Calculated properties

[r²SCAN shifted to the HSE06 gap] YSb3O9 in P2_1/m, No. 11: refractive index at 589 nm at 21° to the c axis = 1.97, index of refraction along b at a wavelength of 589 nm = 1.99, refractive index at 589 nm in a direction 25° from the a axis = 2.02
[r²SCAN shifted to the HSE06 gap] palmierite-type Ba3Nb2O8 in R-3m, No. 166: real part of the refractive index at 589 nm with the electric field perpendicular to c = 1.94, index of refraction for c-polarized light (589 nm) = 1.97
[r²SCAN+U shifted to the HSE06 gap] orthorhombic thulium manganite: refractive index n along [100] at λ = 589 nm = 2.37, index of refraction along b at a wavelength of 589 nm = 2.25, index of refraction for c-polarized light (589 nm) = 2.48
[r²SCAN+rVV10 shifted to the HSE06 gap] C14H13BrN2PdS in P-1, No. 2: refractive index at 589 nm in a direction 25° from the a axis = 1.72, index of refraction at 25° to the b-axis for a wavelength of 589 nm = 2.31, refractive index at 589 nm at 40° to the c axis = 3.00
[r²SCAN+rVV10 shifted to the HSE06 gap] C20H20S2 in P-1, No. 2: refractive index at 589 nm in a direction 40° from the a axis = 1.61, index of refraction at 25° to the b-axis for a wavelength of 589 nm = 2.02, refractive index at 589 nm in a direction 52° from the a axis = 2.34
[r²SCAN+rVV10 shifted to the HSE06 gap] Cs4PbO3 in P2_1, No. 4: refractive index at 589 nm at 10° to the c axis = 2.06, index of refraction along b at a wavelength of 589 nm = 2.10, refractive index at 589 nm in a direction 11° from the a axis = 2.13
[r²SCAN shifted to the HSE06 gap] LaAl2AmO6 in Imm2: refractive index n along [100] at λ = 589 nm = 2.09, index of refraction along b at a wavelength of 589 nm = 2.23, index of refraction for c-polarized light (589 nm) = 2.10
[r²SCAN+rVV10 shifted to the HSE06 gap] CsGdMnTe3 in Cmcm, No. 63: refractive index n along [100] at λ = 589 nm = 2.93, index of refraction along b at a wavelength of 589 nm = 2.57, index of refraction for c-polarized light (589 nm) = 2.99
[r²SCAN shifted to the HSE06 gap] MgTi2O2(PO4)2 in P2_1/c, No. 14: refractive index at 589 nm in a direction 42° from the a axis = 1.82, index of refraction along b at a wavelength of 589 nm = 1.83, refractive index at 589 nm at 13° to the c axis = 2.00
[r²SCAN shifted to the HSE06 gap] SrGaAlS4 in P4/nbm, No. 125: real part of the refractive index at 589 nm with the electric field perpendicular to c = 2.17, index of refraction for c-polarized light (589 nm) = 2.29
[r²SCAN+rVV10 shifted to the HSE06 gap] Rb2Hg3Te2 in C2/m, No. 12: refractive index at 589 nm in a direction 26° from the a axis = 3.01, index of refraction along b at a wavelength of 589 nm = 3.84, refractive index at 589 nm at 36° to the c axis = 4.17
[r²SCAN shifted to the HSE06 gap with spin–orbit coupling] CaThN2 in I4_1/amd, No. 141: real part of the refractive index at 589 nm with the electric field perpendicular to c = 2.81, index of refraction for c-polarized light (589 nm) = 2.78